Computed values

a-In-Ga-Zn-O (In:Ga:Zn = 3:2:1) containing an O_i defect, at a site where it rests at charge 0 as a peroxide ion, with O bonded to Ga at 1.97 Å, Ga at 2.02 Å, Zn at 2.15 Å, and O bonded to In at 2.18 Å, Zn at 2.24 Å
functional: hybrid DFT (HSE06)
remark: a learned potential made the glass; not checked against measurements, and a related check on crystals missed; a single hole may be bound too weakly; one site in one model
effective correlation energy U: -1.07 eV